First-principles data

A nanosheet of 1T-HfSe2 in No. 164 (2-layer stack) was studied in GLLB-SC, where its mean electron mass equals 0.37 m_e.
Within r2SCAN+D3(BJ)-ATM, a nanosheet of 4H-GaSe (1 monolayer) is found to have a mean electron mass of 0.17 m_e.
A nanosheet of hexagonal GaS (2-layer stack) was studied in revPBE+D3(BJ), where its mean electron mass equals 0.51 m_e.
Within DFT (LDA), a sheet of HfSSe in C2/m (3 layers) is found to have a mean electron mass of 0.33 m_e.
Ga4Al2As5P in P1 was studied in PBEsol+D3, where its mean electron mass equals 0.16 m_e.
A sheet of Sn3TeSe5 was studied in PBEsol+D3(BJ) (remark: doubtful), where its mean electron mass equals 0.31 m_e.
Within rev-vdW-DF2, H4SnN2F2 in C2/m is found to have a mean electron mass of 0.41 m_e.
Within PBE+D3(BJ), a nanosheet of rhombohedral ZnGa2S4 in No. 166 (2-layer stack) is found to have a mean electron mass of 0.19 m_e.
Within DFT-r2SCAN, cubic CsRbAgSbCl6 in No. 216 is found to have a mean electron mass of 0.36 m_e.
Within DFT-PBE, monoclinic Sn3CSi8 in No. 8 is found to have a mean electron mass of 0.28 m_e.
rhombohedral ScInO3 in No. 155 was studied in DFT-PBE, where its mean electron mass equals 0.36 m_e.
Within rev-vdW-DF2, Ge2NI in Pmn21 is found to have a mean electron mass of 0.34 m_e.
Within PBE+D3(BJ), vacancy-ordered double perovskite Cs2TeBr6 in Fm-3m is found to have a mean electron mass of 0.41 m_e.
Within LAK, monoclinic YScGaAlN4 in No. 10 is found to have a mean electron mass of 0.18 m_e.
Within DFT (LDA), monoclinic ordered GeS0.5Se0.5 in No. 11 is found to have a mean electron mass of 0.24 m_e.
Within DFT-r2SCAN, trigonal CdZn5S3O3 in No. 156 is found to have a mean electron mass of 0.15 m_e.
rhombohedral ScGa3O6 in No. 148 was studied in DFT-PBEsol, where its mean electron mass equals 0.34 m_e.
Within DFT-PBEsol, monoclinic Mg2SnSiN4 in No. 7 is found to have a mean electron mass of 0.24 m_e.
Within PBE+D3(BJ), a nanosheet of monoclinic WMoS2Se2 in No. 8 (2-layer stack) (remark: doubtful) is found to have a mean electron mass of 1.19 m_e.
Within DFT (LDA), a nanosheet of CdI2-type PtO2 (4-layer stack) is found to have a mean electron mass of 0.90 m_e.
monoclinic ScGaY2N4 in No. 6 was studied in r2SCAN+D3(BJ), where its mean electron mass equals 0.39 m_e.
monoclinic Sb4SSeTe4 in No. 8 was studied in GLLB-SC, where its mean electron mass equals 0.31 m_e.
orthorhombic Ag6LiInS4 in No. 23 was studied in DFT-PBE, where its mean electron mass equals 1.36 m_e.
A nanosheet of ZrSe2 was studied in GLLB-SC, where its mean electron mass equals 0.41 m_e.
Within DFT-PBEsol, triclinic SnGeSi2O8 in No. 1 is found to have a mean electron mass of 0.62 m_e.
Within DFT (LDA), orthorhombic ordered Sb2Se1.5S1.5 in No. 31 is found to have a mean electron mass of 0.48 m_e.
triclinic Cd6ZnHgSe8 in No. 1 was studied in PBE+D3(BJ), where its mean electron mass equals 0.05 m_e.
Within DFT-PBEsol, orthorhombic β-LiAlO2 is found to have a mean electron mass of 0.46 m_e.
A sheet of orthorhombic GeS in Pnma (2 layers) was studied in DFT-PBE, where its mean electron mass equals 0.31 m_e.
trigonal CaFCl in No. 156 was studied in PBE+D3(BJ), where its mean electron mass equals 1.32 m_e.
Within DFT-r2SCAN, trigonal WSSe in No. 164 is found to have a mean electron mass of 0.54 m_e.
orthorhombic Li4GeS2O2 in No. 63 was studied in vdW-DF (remark: doubtful), where its mean electron mass equals 0.67 m_e.